First-principles data

| Formula | Case | Functional | Remark | E(TS) − E(adsorbed reactants) [eV] | Transition-state energy relative to the separated reactants [eV] | ΔE‡_rev [eV] |
|---|---|---|---|---|---|---|
| H-Ge(110) surface with each top Ge atom singly terminated | etch step (*Ge)(*GeH)2GeCl + HF(g) → (*Ge)(*GeH)GeClF + *GeH2 (HF breaking the Ge-Ge chain bond), 1.36 nm² supercell | rev-vdW-DF2//r2SCAN+rVV10 | r2SCAN+rVV10 missed its lab check on barriers | 2.24 | 1.93 | 0.95 |